Formula  Case  Theory  Remark  ΔE‡ (relative to the separated gas molecule and glass) [eV]
densified amorphous SiO2  reaction Si-O + H2O → Si-OH + H-O of one molecule with one Si-O bond, at one 1.63 Å bond picked as typical, with the attacked Si bonded to 4 O, and the leaving O to 2 Si at an angle of 131° to the bond  r2SCAN+rVV10  barely checked against measurements; the glass is a bond-switching model; probably about 0.2 eV too low, to judge by coupled cluster on molecules; the attacked bond doesn't fully break  1.59